r2SCAN predicts that Ta4NbC5 (No. 187) (at the lattice parameters of Ta4NbN5) has a density of states within about 0.2 eV of the Fermi level of 0.687 states/eV per atom, a shear modulus (Hill average) of 157.9 GPa, a Young's modulus (Hill average) of 416.3 GPa, an elastic constant C11 of 638.8 GPa, an elastic constant C12 of 265.7 GPa and an elastic constant C13 of 194.8 GPa.